We ran r²SCAN+rVV10 on the (0001) surface of Mg2SnI6 (R3m) (remark: may be polar) and found that its E_surf is 0.18 J m-2. When the CaBAsO5 (10-10) surface (P31, No. 144) is calculated with DFT-r2SCAN, the E_surf is 0.69 J m-2. We ran r²SCAN+rVV10 on the (01-15) surface of RbBa2Ca2H9 (R-3m) and found that its E_surf is 0.52 J m-2. When the α-Rh2As (331) surface is calculated with r²SCAN+rVV10, the E_surf is 2.01 J m-2.